Computed values

[r2SCAN meta-GGA] Zr_Ni at the Σ3 (111)[1-10] STGB in CsCl-type NiAl, most favorable segregation site, 1 solute per 0.57 nm²: smallest Zr-Ni spacing around the Zr solute = 2.59 angstrom, smallest Zr-Al spacing around the Zr solute = 2.69 angstrom, atoms-in-molecules (AIM) charge of the Zr solute atom = 1.15 e, Voronoi polyhedral volume of the Zr solute atom = 14.3 Å³